Simulation summary

r²SCAN predicts that Mn₃S₂Te (P6₃mc) (fixed Mg₃S₂Te cell) has a largest local magnetic moment (spin contribution) of 4.512 μB. r²SCAN predicts that Mn₂CoSi₃ (Cmmm) (+4.5% [100] uniaxial strain) has a largest local magnetic moment (spin contribution) of 2.261 μB and a uniaxial stress (tension positive) of 10.31 GPa. GLLB-SC gives 2H-ScCuO2 (P63/mmc) (remark: doubtful) a harmonic mean of the directional hole effective masses of 5.060 m0. SCAN+rVV10 predicts that SnGeSi₈ (Imm2) ([001] axis strained by +2%, remaining dimensions unchanged) has a total energy per atom referenced to zero strain of 4.013 meV/atom and a uniaxial stress (tension positive) of 3.010 GPa. GGA-PBEsol gives Ti₄Mo₃ (C2/m) (+3% biaxial strain parallel to (100), zero out-of-plane strain) (remark: doubtful: the average over energy may be far from the value at the Fermi level itself, and can even change the other way) a density of states within about 0.2 eV of the Fermi energy of 1.390 states/eV per atom. AM05 predicts that Ta₂FeIr₃ (Cmmm) has a density of states within about 0.2 eV of the Fermi energy of 0.493 states/eV per atom. MACE-MPA-0 (machine-learned potential) predicts that Pb₄Sn₃S₂Te₅ (Cm) (remark: without LO-TO splitting) has an ω_max(Γ) of 175 cm⁻¹. HSE gives CsTaF₆ (cesium hexafluorotantalate) (R3̄m) a theoretical VBM–CBM gap of 8.57 eV. r2SCAN-L predicts that Lu3ScO6 (R-3) has a theoretical direct gap E_g,dir of 4.416 eV. PBEsol+SOC gives Fe7Co (I4/mmm) a magnetic moment of 2.33 μ_B/atom. GGA-PBEsol gives HfMn₃Li₈ (P3m1) (remark: not the ground state) an average volume per atom of 15.7 Å³ per atom. GGA-PBEsol gives Y₅S₆ (C2/m) an average volume per atom of 21.9 Å³ per atom.